DFT results

Formula & Space group & System & Method & Result \\
\hline
1T-HfS$_{2}$ & - & Ag on the Hf site & r²SCAN+rVV10 & d$_{min}$(Ag–S), q = +1 2.48 Å; Ag displacement from the ideal lattice site, charge state +1 0.01 Å; d$_{min}$(Ag–S), q = 0 2.46 Å; Ag displacement from the ideal lattice site, charge state 0 0.00 Å; d$_{min}$(Ag–S), q = -2 2.56 Å; Ag displacement from the ideal lattice site, charge state -2 0.00 Å \\
ordered ZnSe$_{0.25}$S$_{0.75}$ & P$\bar{4}$3m & Ag interstitial defect, atomically ordered alloy & r2SCAN meta-GGA & d$_{min}$(Ag–S), q = -1 2.50 Å \\